Simulation summary

monoclinic TaLiI6 [No. 12] by rev-vdW-DF2 -> ΔHf -0.93 eV per atom